First-principles data

When Sn migration by the interstitial mechanism in beta-Si3N4 [P63/m] (path: the lowest for long-range travel along one line, charge +2) is calculated with GGA-PBEsol (remark: not checked against measurements), the migration energy barrier is 0.09 eV, the migration volume (positive if pressure raises the barrier) is 0.2 Å^3, the dE_m/dε for in-plane biaxial strain, (001) plane (ε > 0 in tension) is -12 meV/% and the strain sensitivity of the diffusion (migration) barrier, ∂Em/∂ε, uniaxial stress along [100], tension positive is -3 meV/%. We ran r²SCAN on the tetragonal P42/nmc phase of ZrO₂ with La (6.25% of cation sites) and Al (6.25% of cation sites), charge-balanced by vacancies on 3.12% of the O sublattice (zero external stress, random alloy modelled by one Zr₂₈La₂Al₂O₆₂ SQS) (remark: the same calculation in r2SCAN+rVV10 missed its lab check; the tetragonal cell is distorted, and is tetragonal only on average) and found that its εr^S (static, mean) is 28.6, its smallest eigenvalue of the static εr tensor at zero strain change is 24.5, its intermediate principal value of the clamped static dielectric tensor is 30.1 and its largest principal static dielectric constant at fixed strain is 31.1. We ran r2SCAN-D4//ωB97X-D3(BJ) on the gas-phase oxidative addition CoCp(CO) + HI → CoHCpI(CO) (remark: the same calculation in ωB97M-V missed its lab check on activation energies) and found that its transition-state enthalpy relative to the separated reactants at 298 K for the triplet pathway is -36.6 kJ mol⁻¹. We ran HSE06 on r2SCAN geometries on an In atom (bonded to 6 O at 2.07 to 2.58 Å) in non-crystalline In–Ga–Zn oxide with [In]:[Ga]:[Zn] = 10:1:1 (pristine, quenched model 3) (remark: such values missed their lab check, which had only other elements; a learned potential made the glass) and found that its ¹¹⁵In NMR quadrupolar coupling parameter C_Q is 199 MHz. When aluminum-doped HfO₂ in the polar Pca2_1 phase, Al on 6.25% of cation sites with compensating V_O on 1.56% of O sites ((001) film with εxx = εyy = +1% in the film plane, one Hf₃₀Al₂O₆₃ SQS supercell, homogeneous reversal via space group Pbcm, O atoms traversing the cation planes) is calculated with r2SCAN+rVV10 (remark: not checked against measurements), the polarization switching barrier is 168.8 meV per formula unit, the relative energy of the reversed state (initial state = 0, dopants not redistributed) is 13.4 meV per formula unit and the ferroelectric polarization Ps along c, half of the total reversal 2P_s is 73.9 μC cm⁻². We ran PBEsol on rescaled r2SCAN geometries on a single O atom inserted into amorphous Ti₃₅Si₂₂N₄₃ (in one cell, at the highest saddle of the easiest endless path, with nearby atoms Si 1.84, Si 1.85, Ti 2.09 Å away, without zero-point energy) (remark: not checked against measurements; for H in metallic glasses such barriers are mostly above the measured ones; a learned potential made the glass) and found that its per-atom activation energy of the permeation coefficient with spin-triplet O₂ gas as the reference is -1.84 eV and its diffusivity activation energy (Ea) is 2.22 eV. When gaseous FeCl2(CO)2 (name: dicarbonyldichloroiron) is calculated with B2GP-PLYP-D3(BJ)//ωB97X-D3(BJ) (remark: not checked against measurements), the vertical IE is 9.23 eV. When CH₂C* → CH₂* + C* on Al-terminated RuAl(100) is calculated with harmonic transition-state theory on RPBE//rev-vdW-DF2, the log10(kf/s⁻¹) at 200 °C is -3.6, the log10(kf/s⁻¹) at 300 °C is -0.7, the log10(kf/s⁻¹) at 400 °C is 1.4 and the log10 of the reverse reaction rate per site in s⁻¹ at unit coverages and 300 °C is 1.9. We ran HSE06 on r2SCAN geometries on an In atom (bonded to 6 O at 2.09 to 2.36 Å) in amorphous InZnO_x (In/Zn = 1/2) (pristine, quenched model 1) (remark: such values missed their lab check, which had only other elements; a learned potential made the glass) and found that its ¹¹⁵In NMR quadrupolar coupling parameter C_Q is 281 MHz. When the reaction Ru(dmbd)(CO)3 → Ru(dmbd)(CO)2* + CO* (dissociative adsorption; dmbd = 2,3-dimethylbutadiene) on Ru(0001) with an ordered (2×2) adlayer of hcp-site O at θ = 1/4 (1.01 nm² supercell) is calculated with r2SCAN+rVV10, the zero-point energy correction to the activation energy from the adsorbed state is -0.04 eV, the ΔZPE of the transition state relative to the separated reactants is -0.05 eV, the zero-point energy correction to the adsorption energy before reaction is -0.01 eV and the ZPE(product) − ZPE(separated reactants) is -0.01 eV. We ran optB88-vdW//rev-vdW-DF2 on the reaction TiCp2* → Ti(Cp)* + (Cp)* on Si-terminated C54-TiSi2(111) (remark: this method puts whole depositions too far uphill; the surface itself rearranges) and found that its energy of reaction with all species adsorbed separately is -0.81 eV. We ran B2GP-PLYP-D3(BJ)//ωB97X-D3(BJ) on the gas-phase reaction e + RuCl(CO)₄ → Ru(CO)₄ + Cl⁺ + 2e (remark: not checked against measurements) and found that its thermodynamic energy threshold E_thr at 0 K is 15.49 eV. We ran r2SCAN-D4//ωB97X-D3(BJ) on the gas-phase dissociation InMe(NMe2) → In(NMe2) + CH3 (remark: not checked against measurements) and found that its bond dissociation energy at 0 K is 0.75 eV. We ran r2SCAN+rVV10 on the reaction Si-O + HF → Si-F + H-O of one molecule with one Si-O bond in CH₂-bridged OSG (SiCOH) with CH₂ at 25% of the bridging sites (modeled as Si₃₂C₁₆O₄₈H₃₂) (for one 1.62 Å Si–O bond selected for low transition-state energy, attacked Si coordinated by 3 O and 1 C, leaving O by 2 Si, Si–O–Si angle 127°) (remark: the glass is a bond-switching model) and found that its zero-point contribution to the precursor-state energy (referenced to the gas-phase molecule and pristine glass) is 0.07 eV. When the reaction Mo((CH3)3CNH)(NH3)* → Mo(NH3)* + (CH3)3CNH* on Mo/N-terminated β-Mo2N(001) is calculated with rev-vdW-DF2 (remark: this method puts whole depositions too far uphill), the energy of reaction with all species adsorbed separately is 0.25 eV. When monoclinic (P21/c) ZrO2 with La on 6.25% of the cation sites, Ti on 3.12% of the cation sites and compensating vacancies on 1.56% of the O sites (stress-free, one quasi-random Zr29La2TiO63 cell) is calculated with HSE06 (remark: not checked against measurements), the shortest cell edge in the pseudocubic setting is 5.195 Å, the second-longest pseudocubic lattice parameter is 5.218 Å and the long-axis lattice parameter of the pseudocubic cell is 5.345 Å. When scandium-doped HfO₂ in the polar Pca2_1 phase, Sc on 6.25% of cation sites with compensating V_O on 1.56% of O sites (film constrained in plane to the (001) net of the polar phase, biaxially strained by -3%, own lowest-energy orientation, alloy modeled by one Hf₃₀Sc₂O₆₃ SQS) is calculated with LDA (remark: not checked against measurements), the energy relative to the polar orthorhombic Pca2_1 film is -64.2 meV per formula unit. When a Ga atom (bonded to 4 O; to 5 O without the defect; 3.82 Å from the defect) at interstitial H (charge -1; as H on metal; nearest metals Ga at 1.5 Å, Ga at 1.8 Å, Ga at 3.0 Å, Ga at 3.1 Å and Ga at 3.2 Å) in amorphous GaZnO_x (Ga/Zn = 5/1) is calculated with HSE06 on r2SCAN geometries (remark: such values missed their lab check; a learned potential made the glass; usually not the lowest form at this charge), the NQCC C_Q for Ga-71 is 15.4 MHz. We ran CCSD(T)//PBE0-D3(BJ) on the gas-phase reaction Si(NEt2)(OMe)3 → Si(NHEt)(OMe)3 + C2H4 (remark: not checked against measurements) and found that its reaction enthalpy change, ΔH_rxn (298 K) is 70.8 kJ mol⁻¹. When an H atom (neighbours Zn at 1.77 Å (which has 3 O), In at 1.88 Å (4 O); nearest O at 2.80 and 2.83 Å) at an O vacancy holding one H (charge 0; as H on metal; the missing O was bonded to 1 In, 1 Ga and 1 Zn; nearest metals In at 1.7 Å, Zn at 2.2 Å, Zn at 3.2 Å, In at 3.4 Å and Ga at 3.4 Å) in low-density non-crystalline InGaZnO₄ (mass density 4.75 g/cm³) is calculated with r²SCAN (remark: a learned potential made the glass; this form is never the stable one in HSE06), the s-channel spin population in the atom's projector augmented-wave sphere is 0.007 electrons. We ran r2SCAN with semicore states on an O atom (bonded to 4 In at 2.11 to 2.21 Å) (the higher in coupling of 2 such) in amorphous In2O3 (defect-free, quenched sample 2) (remark: such values missed their lab check; a learned potential made the glass) and found that its ¹⁷O quadrupole coupling C_Q (eQV_zz/h) is 2.01 MHz. We ran RPBE on rescaled r2SCAN geometries (VASP) on Si on Ag's site at the intrinsic stacking fault on (111) in Ag [Fm-3m] (relative to its site in the bulk) (remark: not checked against measurements) and found that its site energy at 1.2 Å from the fault center (hexagonal stacking) is -0.019 eV and its relative energy of the site with local cubic stacking at a distance of 3.6 Å from the middle of the fault is 0.001 eV. When a single Mo adatom on monolayer MoS2 is calculated with transition-state theory on HSE06//r2SCAN+rVV10 with r2SCAN+rVV10's prefactor (remark: the same calculation in r2SCAN+rVV10 missed its lab check on barriers; functionals disagree on its spin), the site-to-site jump frequency per path along the easiest direction at 25 °C is 2.4e+10 s⁻¹ and the site-to-site jump frequency per path along the easiest direction at 100 °C is 6.5e+10 s⁻¹. When Ga-doped wurtzite Al₀.₆₇Sc₀.₃₃N with Ga on 16.7% of cation sites ((0001) epitaxial film, +1% biaxial strain, alloy modeled by one Al₂₄Sc₁₆Ga₈N₄₈ SQS) is calculated with r2SCAN+rVV10, the (Z*11 + Z*22)/2 of N, mean, with axis 3 along c is -2.77 e and the mean Z*∥(N), parallel to c is -2.96 e.